DFT results

the reaction cyclo[C(CH3)CH2CH2CHCH]* → MeCpH* + H* on Si-terminated HfSi(210) (axes b < c < a) (MeCpH: 1-methylcyclopentadiene) was studied in rev-vdW-DF2 (remark: not checked against measurements), where its ΔE_r (each adsorbed species calculated separately) equals 0.00 eV.
The reaction Mg-O + HCl → Mg-Cl + H-O of one molecule with one Mg-O bond in a-MgSiO₃ (at one 2.35 Å bond picked as typical, with the attacked Mg bonded to 6 O, and the leaving O to 1 Si and 3 Mg at angles of 79°, 113° and 126° to the bond) was studied in PBE0-D3(BJ) on r²SCAN+rVV10 geometries (remark: the same calculation in r2SCAN+rVV10 missed its lab check on reaction energies; a learned potential made the glass; other bonds change too; the search is unsure in glasses with a metal; the molecule splits at another bond first), where its reaction energy ΔE referenced to the isolated molecule and the bare glass, negative if favorable equals 0.65 eV.